monoclinic C8H7N3O3 (space group Cc, no. 9); r²SCAN+rVV10; 2p orbital population per C atom (occupied states) 2.6; C 2p-band center vs. VBM (occupied states) -5.19 eV; 1s orbital population per H atom (occupied states) 0.7; H 1s-band center vs. VBM (occupied states) -6.29 eV; 2p orbital population per O atom (occupied states) 4.4; O 2p-band center vs. VBM (occupied states) -3.88 eV
C5H9N9 (space group P21/m); r²SCAN+rVV10; electron effective mass along b 2.4 mₑ; electron effective mass at 9° from [10−1] 3.4 mₑ; CB effective mass me* at 23° from the a* direction 5.0 mₑ